Simulation summary

At the r2SCAN level, a pair of substitutional rhodium (replacing copper) and interstitial hydrogen atoms in cubic Cu (Fm-3m) (supercell of 108 sites, pair distance 4.00 Å, 1 shared host neighbour, H with 6 neighbouring Cu) shows a d_min(H-Cu) of 1.81 Å.